{"compound": "3C-SiC", "system": "interstitial N atom, total magnetization (μB): 0 for q = +1, 1 for q = 0", "method": "HISS", "remark": "the spin is unsure", "ΔQ in the one-dimensional configuration coordinate diagram (+1/0) [amu^½ Å]": 0.66, "max. atomic displacement, +1/0 [Å]": 0.07}